V_O in a-In-Y-O (In:Y = 5:1), per-site values, averaged
functional: HISS + transition-state theory with r2SCAN prefactors
remark: a learned potential made the glass; not checked against measurements
log10 of the lowest-barrier hop's rate per second (charge +2, the vacancy moves, at 100 °C): 3.2
log10 of the lowest-barrier hop's rate per second (charge +2, the vacancy moves, at 250 °C): 6.0
log10 of the lowest-barrier hop's rate per second (charge +2, the vacancy moves, at 400 °C): 7.5

bimolecular gas-phase abstraction step GeH3 + BCl3 → GeH3Cl + BCl2
functional: transition-state theory with Eckart tunneling on ωB97M-V//ωB97X-D3(BJ)
log10 of the reaction probability per collision (100 °C, high-pressure limit): -18.2
log10 of the reaction probability per collision (200 °C, high-pressure limit): -15.2
log10 of the reaction probability per collision (300 °C, high-pressure limit): -13.2
log10 of the reaction probability per collision (400 °C, high-pressure limit): -11.8

V_O + F near the HfO2/GaN(0001) interface, interface 1 between GaN (Ga face, (0001)) and amorphous HfO2, 0.8 Å into the HfO2
functional: HSE
remark: one site in one model; includes a wider rearrangement of the stack; not checked against measurements
binding energy (positive if bound) relative to interstitial F 4.2 Å into the amorphous HfO2 (Fermi level at the CBM of GaN): 0.34 eV

breaking of the Si-N bond by H2F3⁻(aq) in SiN_x modeled as the cluster Si(NH2)F2-N(SiH3)2, 3 extra explicit H2O, [etchant] = 1 M, associative pathway
functional: ωB97M-V/SMD//B3LYP-D4
remark: this method missed its lab check; ωB97M-V's Si-N barriers are far below those from measured etch rates
Gibbs energy barrier at 25 °C (largest rise from the reactants or any minimum reached first): 34.9 kJ/mol
log10 of the Eyring rate per bond in s⁻¹ (25 °C, 1 mol/L of etchant): 6.7
log10 of the second-order Eyring rate constant per bond in L mol⁻¹ s⁻¹ (25 °C, dilute limit): 6.7

substitutional Zr at the Si site 2.6 Å below the Si-terminated (011) surface of MnP-type RhSi, c > a > b cell setting
functional: rev-vdW-DF2
height of Zr above the clean surface's top atoms: -2.20 Å
displacement of Zr from the lattice site: 0.38 Å
distance from Zr to the nearest Rh: 2.49 Å
distance from Zr to the nearest Si: 2.92 Å
Bader charge of Zr: 1.61 e
largest displacement of a host atom: 0.60 Å

GaAs, Au incorporated on the Ga sublattice (AuGa), total magnetization (μB): 1 for q = -1, 0 for q = -2
functional: r²SCAN
remark: such values missed their lab check
emission width at 0 K (electron capture at charge -1): 0.09 eV
emission width at 0 K (hole capture at charge -2): 0.09 eV

Si(100)-(2×1):H with one H per dimer Si atom, one impact of a neutral 25 eV He atom, polar angle 0°, aim 0.1 Å from highest Si, trajectory clearing H at 1.4 Å above the top by 0.58 Å and Si at the top by 0.10 Å, T_slab = 0 K
functional: PBEsol on r2SCAN geometries
remark: not checked against measurements; a longer run might end differently; one trajectory, not a mean
lasting energy change (of the relaxed slab and whatever left it, at rest, over the untouched slab and the free projectile): 3.49 eV

wurtzite AlN (P63mc), Si on Al's site next to Zr on Al's site, charge +1, spin 1/2, about C1 symmetry, nucleus: Al with 4 N at 1.86 to 1.89 Å, 3.14 Å from the atom with the most spin
functional: HSE
quadrupole coupling eQVzz/h of ²⁷Al: -2.08 MHz
field-gradient asymmetry η: 0.51
net spin on the atom (in its Voronoi cell): 0.011 electrons
net s spin on the atom (in its PAW sphere): 0.002 electrons
net p spin on the atom (in its PAW sphere): 0.003 electrons

atom of magnesium in place of silicon at the coincidence boundary between Si-terminated (111) CoSi2 and N-terminated (0001) TaN of the WC structure type, solute on an Si site, 0.5 Å from the interface, 0.86 nm²/solute, 7:12 matched surface cells, rotated 10.9°, TaN strained by -2.2%/-2.2%
functional: r²SCAN
remark: not checked against measurements; an idealized interface, with no sites tried inside the TaN; a lower structure may exist; the clean interface may be only metastable
segregation energy from a substitutional site in bulk CoSi2 (negative if bound): -1.23 eV

amorphous Ga-Zn oxide (Ga:Zn = 1:2), O atom (bonded to 4 Zn; 2.71 Å from the defect) at an O vacancy holding two H (charge +2; as one H on metal and a hydroxyl; the missing O was bonded to 1 Ga and 3 Zn; nearest metals Ga at 1.7 Å, Zn at 2.3 Å, Zn at 2.8 Å, Zn at 3.0 Å and Zn at 3.4 Å)
functional: r²SCAN
remark: not checked against measurements; a learned potential made the glass; without the cell's charged background, about 0.2 eV higher per unit of positive charge; with the core hole its sign may differ
initial-state O 1s binding-energy shift (relative to its element's mean in the defect-free film): -0.42 eV
initial-state O 1s binding-energy shift (relative to the same atom without the defect): 0.28 eV

4H-SiC, C-Ga pair (CSi–GaSi), 4H polytype, charge 0, Cs symmetry, local vibrational mode: the 3rd highest of 3, mostly of atoms other than the defect's C, in a phonon gap
functional: r²SCAN
remark: its lab check passed, but had no case like this
isotope shift of the harmonic wavenumber (¹³C in place of ¹²C at the defect's C): -1.0 cm-1
isotope shift of the harmonic wavenumber (¹³C in place of ¹²C at a C 1.69 Å from the defect's C): -11.0 cm-1

O vacancy with added 2 H near the interface of SiO2 on relaxed Si0.5Ge0.5(001), in the amorphous SiO2, 0.0 Å away from interface 1
functional: HISS
remark: one site in one model; a metastable level in HSE06; the passivant doesn't stay bonded at the defect; the same calculation in HSE06 missed its lab check
transition level above valence band of Si0.5Ge0.5 (+2/+1): 0.19 eV